DFT results

Task: estimate the DFT (r2SCAN) result for Y2ScHfN4 (P2/m, No. 10).
Answer: elastic tensor component C44 161 GPa, elastic tensor component C55 159 GPa, elastic tensor component C66 150 GPa, elastic tensor component C15 -5.3 GPa, elastic tensor component C25 4.2 GPa and elastic tensor component C35 -2.1 GPa